Simulation summary

Crystal & System & Method & Remark & NQCC C_Q for ¹⁷O [MHz] & EFG asymmetry parameter η \\
\hline
amorphous In2O3 & O atom (bonded to 3 In; to 4 In without the defect; 3.49 Å from the defect) at interstitial H (charge -1; as a hydroxyl; nearest metals In at 2.5 Å, In at 2.6 Å, In at 2.8 Å, In at 2.9 Å and In at 3.3 Å) & r2SCAN & such values missed their lab check; a learned potential made the glass; it may ionize in a larger cell; metals trap two of the electrons, and in HSE06 such forms are almost never as stable as charge +1 & 4.59 & 0.10 \\